First-principles data

Within DFT-PBEsol, the point defect Fe_{Zn} (site 1 of 3) in Zn₃BPO₇ (space group Cm, no. 8) (sublattice concentration 1/12) is found to have a net spin magnetization integrated over the cell of 4 μB and a maximum spin magnetic moment on a single atom of 3.391 μB.

A (1 0 0) slab of PtCaSiGe₂ (space group I4mm, no. 107) (17.4 Å thick film) was studied in DFT-HSE06, where its density of states N(E) averaged over approximately EF ± 0.2 eV equals 0.270 states/eV per atom.

A (1 0 0) slab of Ni₃Pd₂Co₂ (space group Imm2, no. 44) (3.9 Å thick film) was studied in DFT-PBEsol, where its work function Φ equals 4.6 eV.

A two-dimensional structure of InAt₃ (space group C2/m, no. 12) (2 layers thick) was studied in HSE06+D3 (remark: doubtful), where its electron effective mass m* equals 0.25 m_0.

The (11-20) surface of Hg4ZnSe2Te3 (space group R3m) (4.4 Å film) was studied in HISS, where its computed direct gap Eg,dir equals 2.347 eV.

Within DFT-r2SCAN, the point defect Nb_{Sc} in L12 Ir₃Sc (sublattice concentration 1/8) is found to have a ΔE_sub of -0.2 eV.

Within DFT-HSE06, Zr₆CdMg (space group Cmmm, no. 65) (remark: doubtful: it includes the strain energy of another functional's geometry) is found to have an E_f of 0.0 eV per atom.

Within r2SCAN+rVV10, the point defect Te_{I} (site 2 of 2) in YNaK₂I₆ (space group R3, no. 146) (sublattice concentration 1/18) is found to have a net spin magnetization integrated over the cell of 1 μB and a maximum spin magnetic moment on a single atom of 0.605 μB.